We ran B3LYP-D4/C-PCM on the aqueous cleavage of the Si-Si bond of Si(OH)-Si across the dimer of a nine-atom cage cut from Si(100) and capped with H (a cluster model of silicon) by F⁻ (3 further explicit waters, etchant at 1 mol/L, associative path) (remark: this method missed its lab check) and found that its free-energy increase ΔG at 25 °C between the two states identified by ωB97M-V as setting the barrier is 37.5 kJ mol⁻¹.
We ran B3LYP-D4/C-PCM on aqueous-phase Si–N bond breaking by H3PO4 in silicon nitride modeled by the SiF3-NHSiH3 cluster (extra explicit waters: 2, etchant: 1 M, mechanism: associative) (remark: this method missed its lab check; rough, as its top isn't a saddle; ωB97M-V's Si-N barriers are far below those from measured etch rates) and found that its free-energy increase ΔG at 25 °C between the two states identified by ωB97M-V as setting the barrier is 38.8 kJ mol⁻¹.
We ran B3LYP-D4/C-PCM on the Sn-N bond-breaking reaction in wet etching of an oxidized tin nitride surface (modeled as the cluster SnF3-NHSn(OH)3) by aqueous H3PO4 (3 additional explicit waters, etchant concentration 1 mol/L, via initial coordination of the entering group to the metal) (remark: this method missed its lab check; the metal has fewer neighbors than in many solids, so may react far more easily than its film; the metal may hold too few waters; ωB97M-V's barriers on metals are below measured ones; forms with a further bridge, which can be much lower, were left out) and found that its free-energy increase ΔG at 25 °C between the two states identified by ωB97M-V as setting the barrier is 95.8 kJ mol⁻¹.
When the aqueous oxidation of the Ge-Ge bond of GeH2-Ge on an edge of a ten-atom cage cut from germanium and capped with H, as on a (100) face (a cluster model of germanium) by H2O2 (one-step oxidation, [etchant] = 1 M, 3 extra explicit H2O) is calculated with B3LYP-D4/C-PCM (remark: this method missed its lab check; B3LYP-D4 and ωB97M-V disagree, so the saddle may be misplaced; ωB97M-V's barriers for Ge and SiGe are far above those from measured etch rates), the free-energy increase ΔG at 25 °C between the two states identified by ωB97M-V as setting the barrier is 138.9 kJ mol⁻¹.
When Si–Ge bond cleavage in Si(OH)3-GeH3 (a cluster model of SiGe) by HF together with H3O⁺ in aqueous solution (associative mechanism, 3 additional explicit waters, preformed etchant complex at 1 mol/L) is calculated with B3LYP-D4/C-PCM (remark: this method missed its lab check; ωB97M-V's barriers for Ge and SiGe are far above those from measured etch rates), the free-energy increase ΔG at 25 °C between the two states identified by ωB97M-V as setting the barrier is 88.0 kJ mol⁻¹.
When H3O⁺-mediated W–O bond hydrolysis in WO2(OH)–OWO2OH (WO3 cluster model) in aqueous solution (microsolvated by 2 additional H2O, c(etchant) = 1 mol/L, bond hydrolysis) is calculated with B3LYP-D4/C-PCM (remark: this method missed its lab check; rough, as its top isn't a saddle; the metal has fewer neighbors than in many solids, so may react far more easily than its film; the metal may hold too few waters; ωB97M-V's barriers on metals are below measured ones; forms with a further bridge, which can be much lower, were left out), the free-energy increase ΔG at 25 °C between the two states identified by ωB97M-V as setting the barrier is 19.5 kJ mol⁻¹.
When the aqueous cleavage of the Si-O bond of Si(OH)3-OC(O)CH3 (a cluster model of deposited SiO2) by HF (3 further explicit waters, etchant at 1 mol/L, associative path) is calculated with B3LYP-D4/C-PCM (remark: this method missed its lab check), the free-energy increase ΔG at 25 °C between the two states identified by ωB97M-V as setting the barrier is 41.1 kJ mol⁻¹.
When the reaction of the OH⁻ anion with Si(SiH3)2(OH)–GeH3 (model compound for SiGe) that cleaves the Si–Ge linkage in water (extra explicit waters: 3, etchant: 1 M, mechanism: associative) is calculated with B3LYP-D4/C-PCM (remark: this method missed its lab check; ωB97M-V's barriers for Ge and SiGe are far above those from measured etch rates), the free-energy increase ΔG at 25 °C between the two states identified by ωB97M-V as setting the barrier is 62.6 kJ mol⁻¹.
When neutral hydrolysis in water of the Si–C linkage in SiF3–C6H5 (cluster model of a low-k film as made or after plasma exposure) (3 additional explicit water molecules, pure water, associative mechanism) is calculated with B3LYP-D4/C-PCM (remark: this method missed its lab check), the free-energy increase ΔG at 25 °C between the two states identified by ωB97M-V as setting the barrier is 115.4 kJ mol⁻¹.
When the aqueous oxidation of the Si-Si bond of Si(OH)-Si at a corner of a ten-atom cage cut from silicon and capped with H, as on a (111) face (a cluster model of silicon) by H2O2 with F⁻ (+3 explicit H2O, [preassociated etchant] = 1 M, stepwise oxidation) is calculated with B3LYP-D4/C-PCM (remark: this method missed its lab check), the free-energy increase ΔG at 25 °C between the two states identified by ωB97M-V as setting the barrier is 70.7 kJ mol⁻¹.
When the aqueous cleavage of the Si-F bond of Si(SiH3)3-F (a cluster model of silicon after a halogen's etch) by HO2⁻ (keeping its O-O bond) (3 further explicit waters, etchant at 1 mol/L, associative path) is calculated with B3LYP-D4/C-PCM (remark: this method missed its lab check; another of the molecules may react from a side branch more easily), the free-energy increase ΔG at 25 °C between the two states identified by ωB97M-V as setting the barrier is 28.1 kJ mol⁻¹.
When the aqueous cleavage of the Ge-Ge bond of GeH(GeH3)2-GeH3 (a cluster model of germanium) by water (helped by H3PO4) (3 further explicit waters, etchant at 1 mol/L, direct path with no adduct) is calculated with B3LYP-D4/C-PCM (remark: this method missed its lab check; rough, as its top isn't a saddle; ωB97M-V's barriers for Ge and SiGe are far above those from measured etch rates), the free-energy increase ΔG at 25 °C between the two states identified by ωB97M-V as setting the barrier is 187.8 kJ mol⁻¹.
When the aqueous cleavage of the Si-N bond of Si(NHSiH3)2(NH2)-NH2 (a cluster model of silicon nitride) by H2PO4⁻ (3 further explicit waters, etchant at 1 mol/L, associative path) is calculated with B3LYP-D4/C-PCM (remark: this method missed its lab check; ωB97M-V's Si-N barriers are far below those from measured etch rates), the free-energy increase ΔG at 25 °C between the two states identified by ωB97M-V as setting the barrier is 34.2 kJ mol⁻¹.
When the breaking of the Si–O bond by an aqueous H2F3⁻ ion in a Si(NH2)2(OH)-OSiH3 cluster representing silicon oxynitride (extra explicit waters: 3, etchant: 1 M, mechanism: associative) is calculated with B3LYP-D4/C-PCM (remark: this method missed its lab check; probably overstates the barrier, as another protonated group would leave first), the free-energy increase ΔG at 25 °C between the two states identified by ωB97M-V as setting the barrier is 90.1 kJ mol⁻¹.
We ran B3LYP-D4/C-PCM on the aqueous cleavage of the Ge-O bond of GeH(SiH3)2-OH (a cluster model of SiGe) by H2O2 (keeping its O-O bond) (3 further explicit waters, etchant at 1 mol/L, direct path with no adduct) (remark: this method missed its lab check) and found that its free-energy increase ΔG at 25 °C between the two states identified by ωB97M-V as setting the barrier is 84.1 kJ mol⁻¹.